PBEsol+D3 gives Cd₃HgZnS₅(112̄0) [R3m, no. 160] (film thickness 6.1 Å) an EA of 3.84 eV.